{"formula": "tetragonal SiGe", "sg": "No. 119", "xc": "PBE", "lowest q = 0 optical phonon frequency ν_opt (minus sign if imaginary) [cm-1]": 72.92}
{"formula": "tetragonal ZnMgO2", "sg": "No. 122", "case": "-1% biaxial strain in the (100) plane", "xc": "PBEsol", "lowest q = 0 optical phonon frequency ν_opt (minus sign if imaginary) [cm-1]": 149.3, "mean clamped-ion dielectric constant": 3.757, "static refractive index n(0) averaged over directions": 1.938}